{"formula": "Mg6AuZn", "sg": "I4/mmm", "case": "(100) face, 6.8 Å thick film", "xc": "HSE", "work function [eV]": 3.9}
{"formula": "Fe2Pt2Ni5", "case": "(100)-oriented film, ~12 Å thick, indexed on the ordered crystal's axes, outermost Ni replaced by Pd", "xc": "r²SCAN", "work function [eV]": 4.9}
{"formula": "PuRu", "sg": "Pm-3m", "case": "(110) face, 4.7 Å thick film", "xc": "LDA", "remark": "doubtful", "work function [eV]": 3.6}
{"formula": "TaMo5", "sg": "P-3m1", "case": "(11-20) surface, 8.9 Å film", "xc": "rev-vdW-DF2", "work function [eV]": 4.8}
{"formula": "La3Co3Sb", "sg": "P63/m", "case": "(0001) face, 10.6 Å thick film", "xc": "r²SCAN", "remark": "doubtful", "work function [eV]": 2.8}
{"formula": "La2Pd2SiAs", "sg": "P-6m2", "case": "(11-20) surface, 10.7 Å film", "xc": "r²SCAN", "work function [eV]": 3.7}
{"formula": "HfTaGe", "sg": "P4/nmm", "case": "(001) face, 14.8 Å thick film", "xc": "GGA-PBEsol", "work function [eV]": 3.1}
{"formula": "FeCo2Ni", "sg": "P4mm", "case": "(110) surface, 3.5 Å film", "xc": "HISS", "remark": "doubtful", "work function [eV]": 3.9}
{"formula": "HfTa5Mn6", "sg": "Cmmm", "case": "(010) face, 19.4 Å thick film", "xc": "r²SCAN", "remark": "doubtful", "work function [eV]": 4.7}
{"formula": "VW3", "sg": "Fm-3m", "case": "(110) face, 6.6 Å thick film", "xc": "r²SCAN", "work function [eV]": 4.9}
{"formula": "VB3", "sg": "C2/m", "case": "(001) face, 11.0 Å thick film", "xc": "r²SCAN", "work function [eV]": 4.4}
{"formula": "IrCo4", "sg": "I4/mmm", "case": "(001) surface, 8.5 Å film", "xc": "LDA", "work function [eV]": 4.3}
{"formula": "MgSc2Ir", "sg": "P4/mmm", "case": "(110) surface, 13.2 Å film", "xc": "GGA-PBEsol", "work function [eV]": 3.6}
{"formula": "Mn2Ga5", "case": "(100)-oriented film, about 9 Å thick, with indium in place of the outermost gallium", "xc": "r²SCAN", "remark": "doubtful", "work function [eV]": 4.0}
{"formula": "Ca3Mg2In2", "case": "(001)-oriented film, ~10 Å thick, indexed on the ordered crystal's axes, outermost Ca replaced by Ba", "xc": "HSE", "work function [eV]": 2.0}
{"formula": "YNbSi", "sg": "P4/nmm", "case": "(100) surface, 13.9 Å film", "xc": "GGA-PBEsol", "work function [eV]": 3.7}
{"formula": "ZrCu2In", "case": "(110)-oriented film, approximately 9 Å thick", "xc": "GGA-PBEsol", "work function [eV]": 4.5}
{"formula": "Mg2NiAg", "sg": "P4/mmm", "case": "(110) face, 10.8 Å thick film", "xc": "GGA-PBEsol", "work function [eV]": 4.0}
{"formula": "Ca3Al2Si2", "sg": "Immm", "case": "(010) face, 11.1 Å thick film", "xc": "LDA", "work function [eV]": 3.4}
{"formula": "SrScSb", "sg": "P4/nmm", "case": "(100) face, 6.8 Å thick film", "xc": "GGA-PBEsol", "work function [eV]": 3.3}
{"formula": "Hf3Se2", "sg": "I4/mmm", "case": "two-dimensional (2D) nanosheet, N = 2 layers", "xc": "optB86b-vdW", "remark": "doubtful", "work function [eV]": 4.1}
{"formula": "MnAu3", "sg": "P63/mmc", "case": "(0001) surface, 7.0 Å film", "xc": "r²SCAN", "remark": "not the ground state", "work function [eV]": 4.7}
{"formula": "La2PtAl", "sg": "R3m", "case": "(11-20) face, 13.6 Å thick film", "xc": "LDA", "work function [eV]": 3.4}
{"formula": "tetratantalum hafnium pentacarbide (HfTa4C5)", "sg": "I4/m", "case": "(100) face, 10.6 Å thick film", "xc": "GGA-PBEsol", "work function [eV]": 3.9}
{"formula": "Sn2Si3C2Ge3", "sg": "I-4m2", "case": "(100) face, 3.7 Å thick film", "xc": "HSE", "remark": "doubtful: the cells may differ in a second way, such as a distortion that only some of them made, so their differences needn't come from the stated change", "work function [eV]": 4.5}
{"formula": "Ti2VMo2", "case": "(0001)-oriented film, ~14 Å thick, indexed on the ordered crystal's axes, outermost Ti replaced by Nb", "xc": "GGA-PBEsol", "work function [eV]": 3.6}
{"formula": "Au2Ag3", "case": "(100)-oriented film, about 10 Å thick, with cadmium in place of the outermost silver", "xc": "SG4", "work function [eV]": 4.4}
{"formula": "MgLaPdSi2", "sg": "I-4m2", "case": "(100) face, 8.3 Å thick film", "xc": "HSE", "work function [eV]": 3.7}
{"formula": "RuPdGa2", "case": "(110)-oriented film, about 9 Å thick, with indium in place of the outermost gallium", "xc": "v2-sregTM", "work function [eV]": 4.4}
{"formula": "Sc4PtCu2Ga", "sg": "R-3m", "case": "(10-10) face, 5.3 Å thick film", "xc": "r²SCAN", "work function [eV]": 3.5}
{"formula": "LiSbS", "sg": "P21/m", "case": "(010) face, 10.9 Å thick film", "xc": "GGA-PBEsol", "work function [eV]": 4.2}
{"formula": "Au7Ag2In2", "sg": "C2/m", "case": "(110) face, 18.6 Å thick film", "xc": "GGA-PBEsol", "work function [eV]": 4.6}